Simulation summary

We ran LDA on AgNi$_{3}$SbSn$_{2}$ in Cm and found that its electronic DOS in a window of about ±0.2 eV centered on the Fermi energy is 0.487 states/eV per atom.